[PBEsol] MgCd2ZnO4 (space group Cm), at a pressure of 15 GPa: D_calc = 7.514 g/cm3, average nearest-neighbor distance = 2.140 angstrom, shortest Zn nearest-neighbour distance = 2.101 angstrom, longest center-to-vertex distance in the Zn coordination polyhedron = 2.134 angstrom, relative change in volume ΔV/V_0 = -25.18 %
[rSCAN] SbBN2 (space group R3m): theoretical energy band gap = 0.00 eV
[PBE] La4TeS3O4 (space group Cm), -0.5% (100) biaxial strain: E_strain = 0.479 meV per atom, average of the two in-plane principal stresses (tension taken as positive) = -0.636 GPa
[PBE] BaGeO2S (space group P4/mmm): volume per atom = 16.4 A^3/atom
[PBE] LiNO3 (space group R3m): minimum optical phonon frequency ω_min at the Γ point (imaginary modes negative) = -137.2 cm^-1, average ε_∞ = 2.270, directionally averaged long-wavelength refractive index = 1.507, n_e − n_o = -0.250 [measured: LiNO3 (R-3c): refractive index 1.735 (at 589 nm, in the basal plane)]
[PBEsol] WMo2S4TeSe, 2D form, biaxially strained in plane by +3% (remark: doubtful): valence band maximum below the vacuum level = 5.20 eV
[PBEsol] SrRuN2 (space group P4/nmm): theoretical energy band gap = 0.00 eV
[PET-OMat-S (machine-learned potential)] PdPb2 (space group I4/mcm), +4.5% (001) biaxial strain: E_strain = 18.01 meV per atom, average of the two in-plane principal stresses (tension taken as positive) = 2.637 GPa
[HSE06@PBE] Hf3GeO8 (space group Pmmm): theoretical energy band gap = 3.37 eV
[PET-OMat-S (machine-learned potential)] Li2TaNbO6 (space group C2/m), +2.4% uniaxial strain along [100], other dimensions held: E_strain = 3.800 meV per atom, applied uniaxial stress (σ > 0 for tension) = 3.907 GPa
[rigid-ion Morse (force field)] SnGeO4 (space group Cmmm), ε = +2.4% along [010], all other strain components zero (remark: without LO-TO splitting): highest Γ-point phonon frequency = 885 cm^-1
[PBE+U] Na7Cr5O12 (space group C2/m): volume per atom = 10.9 A^3/atom
[PBEsol] W2MoSi6 (space group C222), (001) in-plane biaxial strain of +1%, no out-of-plane cell relaxation: minimum optical phonon frequency ω_min at the Γ point (imaginary modes negative) = 153.7 cm^-1
[AM05] Na2NiO2 (space group I4/mmm): net magnetization = 0.40 μB/atom
[SevenNet-0 (machine-learned potential)] Cs2CuAsBr6 (space group Fm-3m) (remark: without LO-TO splitting): highest Γ-point phonon frequency = 160 cm^-1
[SCAN] half-Heusler MgAuSn (space group F-43m): formation energy = -0.65 eV atom⁻¹
[PBE] Au2PdIn (space group P3m1): theoretical energy band gap = 0.00 eV
[GLLB-SC] In2SeS (space group Pmn21), at a pressure of 6 GPa: direction-averaged hole mass m_h (harmonic mean) = 0.244 mₑ
[SCAN] CrI2 (space group P21), +3% (010) biaxial strain (remark: doubtful): direction-averaged hole mass m_h (harmonic mean) = 2.168 mₑ
[WC] Al4P3As (space group Pm), -0.75% biaxial strain in the (100) plane: theoretical energy band gap = 1.25 eV
[r2SCAN] ZrHf2C2Si (space group P3m1): density of states within about 0.2 eV of the Fermi energy = 0.246 states/eV per atom
[SevenNet-0 (machine-learned potential)] BaFeCO2 (space group P4/mmm): bulk modulus K = 114 GPa
[PBEsol] PdNiGe (space group P4/nmm), +1.5% (001) biaxial strain: strain perpendicular to the (001) plane = -1.303 %
[GFN1-xTB (tight binding)] Zr2WMoS8 (space group P3m1), at a pressure of 2 GPa (remark: doubtful: it relaxed to a cell whose proportions differ from the given one's by over 8%): volume per atom = 18.6 A^3/atom